Simulation summary

Within RPBE//rev-vdW-DF2, NH₂NH adsorbed on Br-precovered Mo(110) with 6.2 Br atoms per nm² (supercell area of 1.12 nm²) (remark: the same calculation in rev-vdW-DF2 missed its lab check on clean surfaces) is found to have a ΔE_form (ref. NH₃(g) and H₂(g)) of 1.10 eV and a ΔΔE_ads vs. clean surface (positive = weaker binding) of 0.54 eV.